## CdPd$_5$As [No. 123]
PBEsol+SOC results
density of states within about 0.2 eV of the Fermi level: 0.381 states/eV per atom

## In$_4$Al$_3$P$_6$As [No. 8]
PBEsol results
electron effective mass: 0.11 m_e

## rhodium tribromide [No. 12]
HSE06+D3 results
theoretical smallest direct gap: 2.811 eV

## Cs$_3$PS$_3$ [No. 160], [1$\bar{1}$00] axis strained uniaxially by -0.75%
HSE06 results
theoretical band gap: 3.31 eV

## TaWRu$_4$Ir$_2$ [No. 12]
PBEsol results
lowest optical phonon at the zone centre (negative if imaginary): 75.43 cm⁻¹
electron-phonon coupling constant λ: 0.412
electrons' mean free path at 300 K: 7.899 nm

## Ga$_2$NP [No. 31]
HISS results
theoretical band gap: 0.79 eV

## VCo$_3$Al$_2$ [No. 123]
LDA (VWN) results
density of states within about 0.2 eV of the Fermi level: 1.007 states/eV per atom
spin polarisation near the Fermi level: 26.86 %
largest spin moment on one atom: 0.502 μB

## FrRb$_3$I$_4$ [No. 65]
PET-MAD-S 1.6 (machine-learned potential) results
volume: 54.2 Å³/atom

## La$_2$ZnGe [No. 225]
r2SCAN results
lattice constant a: 7.490 Å
density: 6.574 g/cm³
mean distance to the nearest neighbour: 3.243 Å

## Al$_2$Cu [No. 141]
PBEsol results
formation energy: -0.10 eV/atom
experiment: Al2Cu (θ, I4/mcm): formation enthalpy -40.2 kJ/mol

## L10 NiFe [No. 123], +1.5% equibiaxial strain in (110), other strain components zero
EAM (force field) results
lowest optical phonon at the zone centre (negative if imaginary): 288.7 cm⁻¹

## Cu$_2$SnGeP$_4$ [No. 82]
MACE-MPA-0 (machine-learned potential) results
bulk modulus: 65 GPa

## La$_2$InCuSi$_2$ [No. 187], at the lattice parameters of La$_2$AgCuSi$_2$
MS-PBEl results
theoretical band gap: 0.00 eV

## Mn3GaN [Pm-3m]
PBEsol results
formation energy: -0.42 eV/atom

## Mg2HfZr7Zn2 [I4mm]
r2SCAN results
formation energy: -0.10 eV/atom

## KAsTe2 [R3m]
PBEsol results
electron effective mass: 0.11 m_e